- RuIr<sub>2</sub>Co (I-4m2), point defect V<sub>Ru</sub><sup>0</sup>, 32-atom cell: HSE06 density of states N(E) averaged over approximately E<sub>F</sub> ± 0.4 eV 0.618 states/eV per atom, spin polarization P close to the Fermi level -0.98 %, total magnetization of the cell 21.77 Bohr magnetons, largest local magnetic moment (spin contribution) 2.322 Bohr magnetons
- La<sub>3</sub>CoSn (Pm-3m), point defect Ir<sub>Co</sub>, 1 in 8: PBEsol density of states N(E) averaged over approximately E<sub>F</sub> ± 0.4 eV 0.764 states/eV per atom
- LaCu<sub>10</sub>In (Pmmm): PBEsol density of states N(E) averaged over approximately E<sub>F</sub> ± 0.4 eV 0.406 states/eV per atom
- ScPdNi<sub>4</sub> (F-43m), point defect V<sub>Sc</sub><sup>0</sup>, 24-atom cell: PBEsol density of states N(E) averaged over approximately E<sub>F</sub> ± 0.4 eV 1.504 states/eV per atom